r2SCAN ΔSCF on r2SCAN+rVV10 geometries run on α-cristobalite SiO2(101) surface with 4.9 single silanol groups per nm², O atom (in C3H9O4Si; bonded to O and Si; accepting an H bond from O) of the adsorbed product of the step O-SiHMe(OEt)* + O3 → O-SiMe(OEt)(OOOH)* (earlier: SiHMe(OEt)2 binds at O-H and loses OEt as EtOH), coverage = 0.61/nm2 (remark: not checked against measurements; the product may have lower forms) finished: initial-state contribution to the O 1s core-level shift relative to O bonded to O in gas-phase O3 = -1.18 eV